First-principles data

GGA-PBE predicts that Al2SeS (space group R3m) has a CBM effective mass of 0.49 m0.
rev-vdW-DF2 gives ordered MoSe0.75Te1.25 (space group P3m1, trigonal) a volume per atom of 23.5 A^3/atom.